In3AlN4 in R3m by MACE-MPA-0 (machine-learned potential) => energy of formation -0.24 eV/atom
HgS4Sn2Zn in No. 12 by r2SCAN => energy of formation -0.42 eV/atom
O6SiSnZn2 in No. 146 by r2SCAN => energy of formation -1.99 eV/atom
Ba2BrCClN2 in No. 8 by SG4 => energy of formation -1.51 eV/atom
BaBrH3Sr in No. 12 by optB88-vdW (remark: doubtful: it includes the strain energy of another functional's geometry) => energy of formation -1.16 eV/atom
AgAlBaMg2 in No. 107 by r2SCAN+SOC => energy of formation -0.17 eV/atom
PbSn2Te4Zn in No. 10 by PET-OMAD-S (machine-learned potential) => energy of formation -0.25 eV/atom
Ga3AlAsBi3 in Pmm2 by r2SCAN => energy of formation -0.11 eV/atom
CuRhTe4 in No. 10 by r2SCAN => energy of formation -0.26 eV/atom
ZrGeTe in P4/nmm by PBEsol => energy of formation -0.87 eV/atom
AgBr4I2Na2Y in No. 1 by LDA => energy of formation -1.64 eV/atom
Ga3Al3Te2SeS3 in P31m by HSE06+D3(BJ) => energy of formation -0.71 eV/atom
AlCaLa2 in No. 99 by HSE06 => energy of formation -0.14 eV/atom
Ge2Pb2STe3 in No. 160 by PBEsol => energy of formation -0.25 eV/atom
PbZnSSe in P63mc by LDA => energy of formation -0.48 eV/atom
Ag2ZnHfTe4 in I-42m by HSE06 => energy of formation -0.48 eV/atom
Sc8In2AlGa in Imm2 by MS-PBEl => energy of formation -0.42 eV/atom
Au4Rh5 in No. 139 by BEEF-vdW => energy of formation 0.19 eV/atom
AlCu2InSe4 in No. 82 by vdW-DF3-opt2 => energy of formation -0.50 eV/atom
Ti2NiAu in P4mm by LDA (remark: doubtful: it includes the strain energy of another functional's geometry) => energy of formation -0.40 eV/atom
Ca3O8V2 in No. 12 by PBEsol => energy of formation -2.89 eV/atom; vs lab value: Ca3O8V2 (R3c): formation enthalpy = -3.012 eV/atom (298 K)
AuGaSTe in No. 24 by r2SCAN => energy of formation -0.32 eV/atom
GaIn in No. 227 by TM => energy of formation 0.07 eV/atom
Ga2SSi in No. 122 by r2SCAN => energy of formation -0.35 eV/atom
HfNO2Y in No. 24 by r2SCAN => energy of formation -3.17 eV/atom
Al5GaN5P in No. 156 by WC (remark: doubtful: it includes the strain energy of another functional's geometry) => energy of formation -1.11 eV/atom
Al4Ca3Cd2 in No. 189 by MACE-MPA-0 (machine-learned potential) => energy of formation -0.25 eV/atom
Au2NiSi in No. 139 by r2SCAN+rVV10 => energy of formation 0.16 eV/atom
Cs2KRbO4Cl2 in Cm by HSE06 => energy of formation -1.13 eV/atom
Y2TeH4 in R-3m by HSE06 => energy of formation -0.96 eV/atom
Hf2OZr2 in No. 164 by rMS-RPBEl => energy of formation -0.92 eV/atom
As3Ga4InP2 in No. 160 by PBEsol => energy of formation -0.30 eV/atom